beryllium hydride [P4_2/mnm, no. 136]; r2SCAN; mass per unit volume 1.09 g/cm³; energy above the convex hull of competing phases 155 meV/atom; cohesive energy 2.76 eV atom⁻¹; vs expt.: BeH2 (amorphous): density 0.65 g/cm³ (298 K)
Ca3Ti2O7 [Pnma]; r2SCAN; mass per unit volume 3.81 g/cm³; energy above the convex hull of competing phases 12 meV/atom; cohesive energy 6.35 eV atom⁻¹; vs expt.: Ca3Ti2O7 (Cmc21): density 3.75 g/cm³ (annealed at 1200 C)